Simulation summary

reaction Ru(dmbd)* → Ru* + dmbd* on Ru(10-11), dmbd: 2,3-dimethylbutadiene by harmonic transition-state theory on rev-vdW-DF2 (remark: this method missed its lab check on barriers; an earlier saddle may be higher) → base-10 logarithm of the forward reaction rate constant in s⁻¹ at 200 °C 8.0, base-10 logarithm of the forward reaction rate constant in s⁻¹ at 300 °C 8.8, base-10 logarithm of the forward reaction rate constant in s⁻¹ at 400 °C 9.3, log10 of the backward rate constant in site⁻¹ s⁻¹ at 300 °C and unit coverages 7.1